Computed values

FeNb$_2$S$_3$Te$_3$ in Cm, no. 8 by rVV10 (remark: doubtful: the cell and its end members may not have kept one structure) -> formation energy referenced to the C2/m phases of FeNb$_2$S$_6$ and FeNb$_2$Te$_6$ -4.533 meV atom⁻¹